Computed values

| formula | case | method | remark | result |
|---|---|---|---|---|
| uncovered (110) surface of SnO₂ with the rutile structure | ordered monolayer of the sulfonic acid C12H26O3S (R-SO3H → RSO3* + H*, R = dodecyl, H* on a surface anion) | BEEF-vdW on rev-vdW-DF2 geometries | not checked against measurements; sensitive to the slab's thickness; a small difference, which magnifies errors; at one density or more, not every molecule is bonded to the surface | incremental reaction energy per added molecule (3.11 → 4.66 nm⁻², negative if exothermic) -1.1 eV |
| bare rutile TiO2(110) | ordered monolayer of the sulfonic acid C6H6O3S (R-SO3H → RSO3* + H*, R = phenyl, H* on a surface anion) | rev-vdW-DF2 | not checked against measurements; sensitive to the slab's thickness; a small difference, which magnifies errors; at one density or more, not every molecule is bonded to the surface; at one density or more, protons moved, so the layer isn't quite the equation's product | incremental reaction energy per added molecule (3.49 → 5.23 nm⁻², negative if exothermic) -0.8 eV |
| adsorbate-free Pt(111) surface | ordered monolayer of the thiol C6H5F9S (R-SH → RS* + ½ H2, R = 1H,1H,2H,2H-perfluorohexyl) | BEEF-vdW on rev-vdW-DF2 geometries | not checked against measurements; a small difference, which magnifies errors | incremental reaction energy per added molecule (2.50 → 3.00 nm⁻², negative if exothermic) -1.1 eV; incremental reaction energy per added molecule (3.00 → 3.75 nm⁻², negative if exothermic) -1.5 eV |
| bare CoSi2(111), ending in a Si-Co-Si trilayer | ordered monolayer of the thiol C4H10S (R-SH → RS* + ½ H2, R = butyl) | rev-vdW-DF2 | not checked against measurements; a small difference, which magnifies errors | incremental reaction energy per added molecule (3.28 → 4.10 nm⁻², negative if exothermic) -1.1 eV; incremental reaction energy per added molecule (4.10 → 5.47 nm⁻², negative if exothermic) 0.0 eV |
| hydroxylated monoclinic-phase ZrO₂ (1̄11), bridging OH density 4.5 per nm² | ordered monolayer of the silanetriol C12H28O3Si (O-H* + R-Si(OH)3 → O-Si(OH)2R* + H2O, R = dodecyl) | optB88-vdW on rev-vdW-DF2 geometries | not checked against measurements; the silanes aren't cross-linked; a small difference, which magnifies errors; at one density or more, includes a rearrangement of the surface; at one density or more, protons moved, so the layer isn't quite the equation's product | incremental reaction energy per added molecule (2.25 → 4.51 nm⁻², negative if exothermic) -2.0 eV |
| pristine RuAl(110) | ordered monolayer of the sulfonic acid C10H5F17O3S (R-SO3H → RSO3* + ½ H2, R = 1H,1H,2H,2H-perfluorodecyl) | optB88-vdW on rev-vdW-DF2 geometries | not checked against measurements; r2SCAN+rVV10's magnetism here may be an artefact; a small difference, which magnifies errors | incremental reaction energy per added molecule (2.28 → 2.66 nm⁻², negative if exothermic) -3.4 eV; incremental reaction energy per added molecule (2.66 → 3.19 nm⁻², negative if exothermic) -3.4 eV |
| clean (0001) facet of α-phase Al₂O₃ | ordered monolayer of the thiol C12H23F3S (R-SH → RS* + H*, R = 12,12,12-trifluorododecyl, H* on a surface anion) | optB88-vdW on rev-vdW-DF2 geometries | not checked against measurements; a small difference, which magnifies errors; at one density or more, protons moved, so the layer isn't quite the equation's product; at one density or more, includes a rearrangement of the surface; at one density or more, a surface atom has sunk, which raises the work function, and another form may be as low | incremental reaction energy per added molecule (3.41 → 3.83 nm⁻², negative if exothermic) -3.2 eV |
| adsorbate-free Ta(110) surface | ordered monolayer of the amine C6H7N (R-NH2 → RNH2*, R = phenyl) | BEEF-vdW on rev-vdW-DF2 geometries | not checked against measurements; a small difference, which magnifies errors; at one density or more, not every molecule is bonded to the surface; at one density or more, a ring has leant over, and binds through its carbons | incremental reaction energy per added molecule (3.72 → 4.35 nm⁻², negative if exothermic) -1.5 eV; incremental reaction energy per added molecule (4.35 → 5.21 nm⁻², negative if exothermic) 1.8 eV |
| adsorbate-free Rh(111) surface | ordered monolayer of the phosphonic acid C2H7O3P (R-PO(OH)2 → RPO3H* + ½ H2, R = ethyl) | optB88-vdW on rev-vdW-DF2 geometries | not checked against measurements; a small difference, which magnifies errors | incremental reaction energy per added molecule (3.22 → 4.02 nm⁻², negative if exothermic) -2.0 eV; incremental reaction energy per added molecule (4.02 → 4.60 nm⁻², negative if exothermic) -1.1 eV |